First-principles data

HSE06 hybrid DFT gives Pca2₁ ZrO2 with Mg on 3.12% and Nb on 6.25% of the cation sites (no applied stress, random alloy modelled by one Zr29Nb2MgO64 SQS, single-domain, axis convention: 1 the longest axis, 3 parallel to P on the fluorite-referenced branch) (remark: not checked against measurements) a piezoelectric constant d33 of -1.7 pm/V, a piezoelectric constant d31 of -6.3 pm/V, a piezoelectric constant d32 of -2.5 pm/V, a piezoelectric constant d15 of -5.1 pm/V, a piezoelectric constant d24 of 7.9 pm/V and a piezoelectric constant d33,f of a clamped film (along c) of -3.90 pm/V.